Calculated properties

Calculations on N2 P1 Sn1 Zr4 [P-6m2, #187] with SevenNet-0 (machine-learned potential) yield a C44 of 67.91 GPa, a Poisson's ratio (Hill) of 0.338, a longitudinal wave speed cL in a polycrystal of 5.745 km/s, a shear sound speed (polycrystalline) of 2.844 km/s and a Debye temperature from elastic constants of 373.4 K. Calculations on TiWN [I41md] with PET-MAD-S 1.6 (machine-learned potential) yield a C44 of 98.68 GPa, a Poisson's ratio (Hill) of 0.342, a longitudinal wave speed cL in a polycrystal of 5.607 km/s, a shear sound speed (polycrystalline) of 2.751 km/s and a Debye temperature from elastic constants of 401.6 K. With PET-OMAD-S (machine-learned potential), we obtain for Br4 Cs3 In1 [I4/mmm, #139] a C44 of 2.92 GPa, a frequency of the highest optical mode at Γ in the computed cell of 90.76 cm⁻¹, a Poisson's ratio (Hill) of 0.333, a longitudinal wave speed cL in a polycrystal of 2.360 km/s, a shear sound speed (polycrystalline) of 1.182 km/s and a Debye temperature from elastic constants of 112.4 K. Calculations on Br3 Fr1 Mn1 [P63/mmc, #194] with PBEsol (remark: not the ground state) yield a C44 of 3.62 GPa, a largest on-site spin moment of 4.372 μB, a MCA energy (positive for easy-axis anisotropy) of -0.024 meV/atom, a MCA energy density (+ easy axis, − easy plane) of -0.118 MJ/m³, an orbital magnetic moment of the most magnetic element of 0.012 μB and a Poisson's ratio (Hill) of 0.300.